First-principles data

adsorbate-free Y2O3(111) (bixbyite), reaction Y* + 3 CH3SH(g) → Y vacancy holding 3 H + Y(SCH3)3(g) at a top Y atom (originally bonded to 5 O), 1.94 nm^2 surface supercell
functional: RPBE//r²SCAN+rVV10
remark: r2SCAN+rVV10 missed its lab check on which materials etch
overall reaction energy per atom removed: 2.01 eV

(10-14) CoCl2 with one additional CoCl2 unit, reaction Co* + 2 Cl* + 2 NH3(g) → CoCl2(NH3)2(g) at the added Co atom (originally bonded to 4 Cl), 1.49 nm^2 surface supercell
functional: r²SCAN+rVV10
remark: not checked against measurements; another spin state is close in energy
overall reaction energy per atom removed: -0.94 eV